Simulation summary

CrSn2 (#70)
functional: HSE06
calculated band gap Eg: 0.00 eV

TlPbGeO3F (#187)
functional: r2SCAN
calculated band gap Eg: 2.54 eV